DFT results

## CoSi (space group P213), F trapped at a vacancy of Co
PBEsol on rescaled r2SCAN geometries results
remark: not checked against measurements
log10 of the vacancies per host atom needed to trap half of the F (100 °C): -41.1
log10 of the vacancies per host atom needed to trap half of the F (400 °C): -23.1
log10 of the vacancies per host atom needed to trap half of the F (800 °C): -14.8

## hexagonal TaN (space group P-62m, hexagonal), bound F–vacancy pair, with the vacancy on the N site,
r2SCAN results
remark: not checked against measurements
log10 of the vacancies per host atom needed to trap half of the F (100 °C): -3.8
log10 of the vacancies per host atom needed to trap half of the F (400 °C): -2.6
log10 of the vacancies per host atom needed to trap half of the F (800 °C): -2.0

## cubic CoAl (space group Pm-3m, cubic), bound F–vacancy pair, with the vacancy on the Co site,
RPBE on rescaled r2SCAN geometries results
remark: not checked against measurements; run without spin, though r2SCAN would give the crystal moments
log10 of the vacancies per host atom needed to trap half of the F (100 °C): -35.7
log10 of the vacancies per host atom needed to trap half of the F (400 °C): -20.2
log10 of the vacancies per host atom needed to trap half of the F (800 °C): -13.1

## WN (space group Pm-3m), F trapped at a vacancy of N
RPBE on rescaled r2SCAN geometries results
remark: not checked against measurements; the lowest interstitial has a host atom off its site, which may take a high barrier to reach; in the undisturbed crystal it would dissolve less, bind to vacancies much more strongly and perhaps move faster
log10 of the vacancies per host atom needed to trap half of the F (100 °C): -44.5
log10 of the vacancies per host atom needed to trap half of the F (400 °C): -24.5
log10 of the vacancies per host atom needed to trap half of the F (800 °C): -15.3